Computed values

crystal & space group & case & method & remark & total magnetic moment per atom [μ_B/atom] \\
\hline
RbMnPdF5 & Imma & - & PBE+U & - & 0.0 \\
CrCo$_{3}$ & R$\bar{3}$m, rhombohedral & - & vdW-DF & - & 0.9 \\
B2 GdCu & - & - & DFT-PBE & - & 3.6 \\
Cs$_{3}$RbFeO$_{3}$ & P$\bar{1}$, triclinic & - & DFT-r2SCAN & - & 0.5 \\
BaVS3 & P63/mmc & +4.5% shear strain between [0001] and [1-100] & optB88-vdW & - & 0.1 \\
GdNiCu$_{8}$Ge$_{2}$ & I4$_{1}$/amd, tetragonal & - & PBE+U & - & 0.6 \\
Bi$_{2}$FeAlO$_{6}$ & I4/m, tetragonal & - & LAK & - & 0.1 \\
Sr$_{3}$VMn$_{2}$O$_{9}$ & R$\bar{3}$m, rhombohedral & - & DFT-r2SCAN & - & 0.5 \\
GeVCSn & P-4m2 & - & DFT-PBE & - & 0.3 \\
Cs2MnSe2O6 & R-3m & - & DFT-r2SCAN & - & 0.0 \\
Sr2FeO3F & P4/nmm & spins ferromagnetic & WC & - & 0.6 \\
Fe$_{9}$PtNi$_{2}$ & P4/mmm, tetragonal & pressurized to 5 GPa & WC & - & 1.9 \\
Ni3SO6 & R3 & -0.75% biaxial strain in the (0001) plane & DFT-HSE06 & not the ground state & 0.6 \\
CaZn3Mn4O12 & Im-3 & - & DFT-r2SCAN & - & 0.6 \\
AgFeC2O6 & R-3 & - & LDA+U & not the ground state & 0.5 \\
Ca$_{4}$Mn$_{2}$Fe$_{7}$O$_{17}$ & P1, triclinic & - & PBE+U & - & 0.5 \\